Simulation summary

compound, symmetry, case, functional, remark, result
YReNi4, F-43m, -, rMS-RPBEl, -, mean density of states in a window of roughly ±0.2 eV centred on EF 1.011 states/eV per atom; degree of spin polarisation around EF -30.47 %; maximum spin magnetic moment on a single atom 1.611 μ_B
Rb2TlAuH6, Fm-3m, -, DFT-LDA, -, mean density of states in a window of roughly ±0.2 eV centred on EF 0.181 states/eV per atom
LaRhZn, P-62m, -, optB86b-vdW, -, mean density of states in a window of roughly ±0.2 eV centred on EF 0.509 states/eV per atom
CaNiSn, P4/nmm, -, DFT-LDA, -, mean density of states in a window of roughly ±0.2 eV centred on EF 0.701 states/eV per atom
Co5AlCu, I4mm, +0.8% biaxial strain in the (001) plane, r2SCAN meta-GGA, -, mean density of states in a window of roughly ±0.2 eV centred on EF 0.599 states/eV per atom; degree of spin polarisation around EF -54.57 %; maximum spin magnetic moment on a single atom 1.915 μ_B
ScPo, P6_3/mmc, -, DFT (PBEsol), -, mean density of states in a window of roughly ±0.2 eV centred on EF 0.932 states/eV per atom
NbRu2Al3, P4/mmm, -, WC, -, mean density of states in a window of roughly ±0.2 eV centred on EF 0.741 states/eV per atom
Pd7PbAs2, I4/mmm, -, DFT-LDA, doubtful, mean density of states in a window of roughly ±0.2 eV centred on EF 0.426 states/eV per atom